{"compound": "γ-GaSe", "space_group": "R3m", "method": "r2SCAN+D3(BJ)", "E_f [eV atom⁻¹]": -0.68, "experimental value": "GaSe (phase not stated): formation enthalpy -158.99 kJ/mol (298 K)"}
{"compound": "CdZn2Ir3Sr6", "space_group": "Cm", "method": "AM05", "remark": "doubtful: it includes the strain energy of another functional's geometry", "E_f [eV atom⁻¹]": -0.17}